Q: What does MACE-MPA-0 (machine-learned potential) give for Zr8Zn4InGa3 (No. 71)?
A: The E_form is -0.39 eV atom⁻¹.

Q: What does DFT-r2SCAN give for Sn6GaBi (No. 123)?
A: The E_form is 0.24 eV atom⁻¹.

Task: estimate the DFT-PBEsol result for La2PtNiZn4 (No. 38).
Answer: E_form -0.53 eV atom⁻¹

Task: estimate the PET-OMat-S (machine-learned potential) result for ordered Cd0.625Hg0.375Te (No. 81).
Answer: E_form -0.34 eV atom⁻¹

Q: What does DFT-HSE06 give for BaSrMgH6 (No. 156)?
A: The E_form is -0.49 eV atom⁻¹.

Q: What does DFT (LDA) give for an atomically thin sheet of ZrTi2Sn2Se10 (No. 12) (1-layer-thick film) (remark: doubtful: it includes the strain energy of another functional's geometry)?
A: The E_form is -0.77 eV atom⁻¹.

Q: What does DFT-PBEsol give for BiSbSi3S9 (No. 173)?
A: The E_form is -0.43 eV atom⁻¹.

Task: estimate the rev-vdW-DF2 result for Ca4YSe5 (No. 139) (remark: doubtful: it includes the strain energy of another functional's geometry).
Answer: E_form -2.05 eV atom⁻¹

Q: What does MACE-MPA-0+D3(BJ) (machine-learned potential) give for Na10AsPO8Te2 (P-4m2)?
A: The E_form is -1.79 eV atom⁻¹.

Task: estimate the DFT-r2SCAN result for CaIn2Ir4Sn4 (No. 121).
Answer: E_form -0.47 eV atom⁻¹

Task: estimate the MACE-MPA-0 (machine-learned potential) result for Lu3Sc3Se4S4 (No. 2).
Answer: E_form -1.89 eV atom⁻¹

Q: What does PET-OMat-S (machine-learned potential) give for ordered Ba0.5Sr0.5Ir (No. 26)?
A: The E_form is -0.22 eV atom⁻¹.